DFT results

Within DFT-r2SCAN, LaAsO4 [I41/a] is found to have a formation energy of -2.6 eV per atom. Experimentally, LaAsO4 (P21/c) has a formation enthalpy of -1556.9 kJ/mol (298 K).

Within DFT-r2SCAN, FeSi4P4 [P1] is found to have a formation energy of -0.3 eV per atom.

Ra2P2Se6 [R-3m] was studied in r2SCAN+rVV10, where its formation energy equals -1.2 eV per atom.

Within DFT-r2SCAN, TlZrN2 [P63/mmc] is found to have a formation energy of -0.5 eV per atom.

Within DFT-r2SCAN, LiLuO2 [R-3m] is found to have a formation energy of -3.1 eV per atom.

Within DFT-r2SCAN, Cs3AsO4 [I-43m] is found to have a formation energy of -1.7 eV per atom. In the lab, Cs3AsO4 (phase not stated) shows a formation enthalpy of -1668.5 kJ/mol (298.15 K).

Within DFT-r2SCAN, AcGa2 [P6/mmm] is found to have a formation energy of -0.8 eV per atom.

Within DFT-r2SCAN, MgCo4BeSi2 [P4/mmm] is found to have a formation energy of -0.3 eV per atom.

Within DFT-r2SCAN, CsClF2 [P4/mmm] is found to have a formation energy of -1.8 eV per atom.

ThPaPt2 [P21/m] was studied in DFT-r2SCAN, where its formation energy equals -1.1 eV per atom.

Within DFT-r2SCAN, MgIn2 [I4/mmm] is found to have a formation energy of -0.1 eV per atom.

Within DFT-r2SCAN, Ti2ReC3 [P63/mmc] is found to have a formation energy of -0.6 eV per atom.